{"formula": "initially bare tetragonal SrTiO3(001), TiO2-ended, after adsorbing 5.0 HF per nm²", "case": "removal of one surface atom as TiF4(g), 1.21 nm² cell", "xc": "r2SCAN+rVV10", "remark": "not checked against measurements; a rebuilt layer, which a real surface needn't reach; an upper bound", "E_rem, lowest value among the sites found, any ligands sourced from the surface [eV]": 6.14}
{"formula": "gaseous Co(EtCp)(OH)", "case": "name: (ethylcyclopentadienyl)(hydroxo)cobalt", "xc": "ωB97M-V//ωB97X-D3(BJ)", "remark": "spin-contaminated", "C 2p contribution to the hole orbital after ionisation without geometry relaxation [%]": 79, "Co 3d contribution to the hole orbital after ionisation without geometry relaxation [%]": 11, "O 2p contribution to the hole orbital after ionisation without geometry relaxation [%]": 5, "root-mean-square (RMS) radius of the orbital from which the electron is removed in vertical ionization [Å]": 1.9}
{"formula": "reaction Ir(hfac)(CO)2* → Ir(hfac)(CO)* + CO* on Ir(211) precovered with 7.7 CO per nm²", "case": "1.82 nm² cell, hfac: hexafluoroacetylacetonate", "xc": "harmonic transition-state theory on r2SCAN+rVV10//rev-vdW-DF2", "remark": "the same calculation in rev-vdW-DF2 missed its lab check on clean surfaces' barriers; it may split as it lands; may be too fast, as any rise to the separated fragments isn't counted", "log₁₀ of the forward rate constant k_f (s⁻¹) at 200 °C": 11.2, "log₁₀ of the forward rate constant k_f (s⁻¹) at 300 °C": 11.5, "log₁₀ of the forward rate constant k_f (s⁻¹) at 400 °C": 11.7}
{"formula": "α-cristobalite SiO2(101) surface with 4.9 single silanol groups per nm²", "case": "band of the Si-O stretch of OH bonded to Si (mixed with the bend of OH bonded to Si; motion of the slab's own bonds; 2 modes per cell) at the reacting site after the step O-Mo(NMe2)3* → O-MoH(NMe2)2* + MeN=CH2 (earlier: Mo(NMe2)4 binds at O-H and loses NMe2 as HNMe2), 1.6 nm² cell", "xc": "rev-vdW-DF2", "remark": "such values missed their lab check in r2SCAN+rVV10; the product may have lower forms", "harmonic band position averaged over modes with intensities as weights [cm^-1]": 886}
{"formula": "gaseous Ge(OH)(OtBu)", "case": "name: (tert-butoxo)(hydroxo)germanium", "xc": "binary-encounter-Bethe (BEB) theory on G0W0 levels//ωB97X-D3(BJ)", "remark": "not checked against measurements", "electron energy at the peak of the ionisation cross section [eV]": 76}
{"formula": "water-induced Si–O bond scission in aqueous Si(OSiH3)F2-OSiH3 (a molecular model of SiO2)", "case": "2 further explicit waters, in pure water, associative path", "xc": "LC-ωPBE-D3(BJ)/SMD//B3LYP-D4", "remark": "this method missed its lab check", "Gibbs energy of activation at 25 °C taken as the largest increase from the reactants or any preceding minimum [kJ/mol]": 59.2, "log10(k_Eyring/s⁻¹) per bond at 25 °C in pure water": 2.4}
{"formula": "Si(100)-2×1 fully terminated by H–Si–Si–H dimers", "case": "reaction Si-H* + B(OEt)3 → Si-B(OEt)2* + EtOH (ligand exchange on a hydrogen-ended surface), 1.18 nm² cell", "xc": "r2SCAN+rVV10", "zero-point energy correction to the activation barrier from the adsorbed state [eV]": 0.01, "ZPE contribution to the barrier height measured from the separated reactants [eV]": 0.00, "ZPE correction to the pre-reaction adsorption energy [eV]": 0.00, "zero-point energy correction to the reaction energy (separated reactants to separated products) [eV]": 0.04}
{"formula": "LaCl3 surface with (10-10) orientation", "case": "reaction La* + 3 Cl* + 3 Hdmae(g) → La vacancy + La(dmae)3(g) + 3 HCl(g) (dmae = 2-dimethylaminoethoxide) at a top La atom (originally bonded to 8 Cl), 1.96 nm² cell", "xc": "rev-vdW-DF2//r2SCAN+rVV10", "remark": "r2SCAN+rVV10 missed its lab check on which materials etch", "overall reaction energy per atom removed [eV]": 4.78}
{"formula": "slab model of the orthorhombic Pca21 ZrO2 (011) surface (free-standing, 8 cation layers)", "case": "polar axis c, with 1 × (O replaced by N on the positive face and O replaced by F on the negative face) per 38 Å² cell", "xc": "one-shot HSE06 on r2SCAN+rVV10 orbitals and geometries", "remark": "not checked against measurements; the bare film is only metastable", "energy change from the bare film (per pair of charges put on the faces, taking up HF and NH3 and giving off H2O, negative if favorable) [eV]": 0.035, "ionisation energy minus that of the adsorbate-free film (taken from the bulk valence band edge, mean of both sides) [eV]": 0.21}
{"formula": "Mo2C", "sg": "#60", "case": "point defect Ga_i", "xc": "optB86b-vdW on r2SCAN geometries", "remark": "not checked against measurements", "solution energy of Ga relative to bulk Ga [eV]": 4.44}
{"formula": "amorphous In-Ga oxide (In:Ga = 2:1)", "case": "Ga atom (with a share of the trapped electrons; neighbours O at 1.85, 1.85 and 1.88 Å; nearest metal In at 2.64 Å; 2.77 Å from the defect) at interstitial H (charge -1; as a hydroxyl; nearest metals In at 2.5 Å, In at 2.7 Å, In at 2.7 Å, In at 2.7 Å and In at 2.8 Å)", "xc": "r2SCAN ΔSCF", "remark": "not checked against measurements; a learned potential made the glass; metals trap two of the electrons, and in HSE06 such forms are almost never as stable as charge +1; includes a lasting rearrangement of the glass; without the cell's charged background, about 0.2 eV higher per unit of positive charge", "Ga 2p BE shift vs. mean Ga BE of the defect-free film [eV]": -0.23}
{"formula": "B atom adsorbed on the Rh(100) surface", "xc": "rev-vdW-DF2", "minimum adsorbate–surface B–Rh distance [Å]": 2.04}
{"formula": "AlRu", "sg": "#221", "case": "vacancy-assisted Au migration, starting from Au on Al's site and a vacancy of Al, whose lowest pair has Au moved to Ru's site", "xc": "RPBE on r2SCAN geometries", "remark": "the same calculation in r2SCAN missed its lab check; a structure wasn't relaxed in its final electronic state; the lowest pair isn't fully relaxed; a lower, disordered structure isn't counted; an upper bound; the vacancy wasn't relaxed in its final electronic state", "diffusion activation energy at constant vacancy concentration [eV]": 2.67}
{"formula": "θ-Al2O3", "case": "Mg_Al-H_i pair, charge -1, spin 1/2, on the Al site with 6 O at a mean 1.93 Å, about C1 symmetry, nucleus: Al with 4 O at 1.77 to 1.79 Å and 1 H at 1.99 Å, 1.99 Å from the atom with the most spin", "xc": "DFT-HSE06", "remark": "this charge is never the stable one; the isotropic part lacks core polarization", "²⁷Al isotropic hyperfine coupling constant [MHz]": 19.6, "²⁷Al dipolar hyperfine coupling b (A_∥ = a_iso + 2b) [MHz]": 8.49}
{"formula": "amorphous InGaZnO4 with 6.9 OH per nm²", "case": "band of the Mo-O stretch of O bonded to Ga and Mo (the higher in wavenumber of 2 such; one mode per cell) at the reacting site after the step O-MoO2Cl* + H2O → O-MoO2(OH)* + HCl (earlier: MoO2Cl2 binds at O-H and loses Cl as HCl), 1.2 nm² cell", "xc": "DFT-PBEsol", "remark": "not checked against measurements; one small patch, and a learned potential made the glass; the product may have lower forms; rough, from few k-points", "sum of the two in-plane components of the infrared intensity per cell [km/mol]": 130}
{"formula": "ZrSi2", "sg": "#63", "case": "vacancy-assisted Fe migration, on Zr's site, paired with a vacancy of Zr, axes c < a < b", "xc": "optB86b-vdW on r2SCAN geometries", "remark": "not checked against measurements; may not be converged with the cell's size", "vacancy–solute binding energy, positive for attraction [eV]": 0.66}
{"formula": "the gas-phase dissociation La(NMe2)2(OH)⁺ → La(NMe2)(OH) + NMe2⁺ (rearranged)", "xc": "ωB97M-V//ωB97X-D3(BJ)", "remark": "not checked against measurements", "dissociation energy at 0 K [eV]": 2.61}
{"formula": "single W adatom on one layer of pseudomorphic Pd on Cu(100)", "xc": "r2SCAN+rVV10", "remark": "a lower site may have been missed; the adatom is metastable, as it's lower once it enters or rearranges the surface; the adatom is partly embedded, or the surface buckles under it; probably depends on the cell's size; the added element's arrangement is assumed", "energy change for site exchange with a surface atom [eV]": -1.756}
{"formula": "gaseous SiCl3(O2CH)", "case": "name: trichloro(formato)silane", "xc": "binary-encounter-Bethe (BEB) theory on G0W0 levels//ωB97X-D3(BJ)", "remark": "this method missed its lab check", "maximum total electron-impact ionization cross section [Å²]": 16.8}
{"formula": "a perfect crystal of hcp Ru", "case": "pulled normal to (10-15) at 0 K with the lateral lattice held and no shear, in its smallest cell, which allows no slip", "xc": "RPBE", "remark": "not checked against measurements", "ideal strength in tension, taken as the highest normal stress [GPa]": 37.7}
{"formula": "Al diffusion along the coincidence interface of Cu(111) with N-terminated wurtzite AlN(000-1)", "case": "matched at 13:9 surface cells, rotated by 13.9°, AlN strained by -2.2% and -2.2%", "xc": "DFT-r2SCAN", "remark": "this method missed its lab check; an idealized interface; the cell's two interfaces act on each other across the thin layer", "relative energy of substitutional Al, referenced to the most stable Al state there [eV]": 0.00, "energy of the Al–vacancy pair on the Cu lattice sites above the Al ground-state configuration there [eV]": 0.24, "energy of interstitial or interstitialcy Al above the most favourable Al configuration there [eV]": 0.26}
{"formula": "F⁻ attack on Si(OH)3-OH with Si–O bond breaking in aqueous medium", "case": "no further explicit waters, etchant at 1 mol/L, associative path", "xc": "r2SCAN-D4/SMD//B3LYP-D4", "remark": "this method missed its lab check; with so few waters the barrier may be far off", "Gibbs energy of activation at 25 °C taken as the largest increase from the reactants or any preceding minimum [kJ/mol]": 58.2, "log10 of the Eyring rate constant per bond (s⁻¹) at 25 °C and 1 M etchant": 2.6}
{"formula": "β-Si3N4(0001) with 6.0 NH2 and 6.0 NH per nm²", "case": "band of the wag of NH2 bonded to Ru and Si (mixed with the twist of NH2 bonded to Ru and Si; one mode per cell) at the reacting site after the step Ru(chd)(CO)3 → Ru(chd)(CO)2* + CO (chd = 1,3-cyclohexadiene), 1.5 nm² cell", "xc": "r2SCAN+rVV10", "remark": "such values missed their lab check in r2SCAN+rVV10; the product may have lower forms", "harmonic normal-mode frequency [cm^-1]": 963}
{"formula": "interstitial Rh in amorphous MgSiO3", "case": "charge +1, mean over cells", "xc": "DD-PBE0 on r2SCAN geometries", "remark": "not checked against measurements; a learned potential made the glass; an electronic state is unsure; the glass settles at the lowest site, which raises the barrier", "E_m (10 Å, from lowest-energy site) [eV]": 2.22}